Computed values

thermal atomic layer deposition of Ir on Ir(111) using IrCl(CO)₃, O₂ and H₂, pulsed in that order, doses: 10 Pa for 2 s then 100 Pa for 10 s then 100 Pa for 10 s, with 5 s purges; a mean-field microkinetic model on RPBE//rev-vdW-DF2 (worse than guessing on published processes) (remark: this model missed its lab check; the model has no sink for the precursor's carbon, so any that stays limits growth; no growth of Ir; that may be false, as this functional puts deposition too far uphill); net Ir growth per cycle (100 °C): 0.00 atoms/nm²